According to r²SCAN+rVV10, S3Te2 in P1, no. 1 has a volumetric mass density of 3.93 g/cm³, an energy relative to the most stable decomposition products of 28 meV per atom and a cohesive energy of 2.82 eV per atom.